DFT results

CdO (Fm-3m) / r2SCAN+rVV10 / highest zone-centre vibration of the computed cell: 404.4 cm⁻¹
W3Li2 (I4/mmm) / MACE-MPA-0 (machine-learned potential) / highest zone-centre vibration of the computed cell: 310.4 cm⁻¹
ZrS2 (Fd-3m) / SevenNet-0 (machine-learned potential) / highest zone-centre vibration of the computed cell: 320.3 cm⁻¹
BeZn3SeS3 (Pmm2) / r²SCAN / highest zone-centre vibration of the computed cell: 520.7 cm⁻¹
wurtzite boron arsenide / PBEsol / highest zone-centre vibration of the computed cell: 722.1 cm⁻¹
MgK$_{2}$ZnH$_{2}$F$_{4}$ (No. 139) / HSE06 / highest zone-centre vibration of the computed cell: 1728 cm⁻¹
Co$_{2}$AgAl intermetallic (No. 69) / EAM (force field) / highest zone-centre vibration of the computed cell: 315.3 cm⁻¹
AsSeI (No. 11) / rVV10 / highest zone-centre vibration of the computed cell: 225.2 cm⁻¹
In$_{4}$BAsP$_{2}$Sb$_{2}$ (No. 8) / r²SCAN / highest zone-centre vibration of the computed cell: 645.9 cm⁻¹ / energy of mixing from In4BAs3Sb2 and In4BP3Sb2 in the Cm structure: -2.560 meV/atom
barium lead vanadium oxide Ba$_{2}$PbV$_{6}$O$_{18}$ (No. 21) / r²SCAN / highest zone-centre vibration of the computed cell: 996.9 cm⁻¹
Cu$_{2}$Ga$_{4}$As$_{2}$Se$_{3}$S (No. 5) / r²SCAN / highest zone-centre vibration of the computed cell: 317.7 cm⁻¹ / energy of mixing from CuGa2AsSe2 and CuGa2AsS2 in the I-4m2 structure: 0.371 meV/atom
Ta$_{4}$Mo$_{3}$ intermetallic (No. 191) / HSE12 (remark: doubtful: differences from other cells or methods may come from unequal k-meshes, smearings or other settings) / highest zone-centre vibration of the computed cell: 318.6 cm⁻¹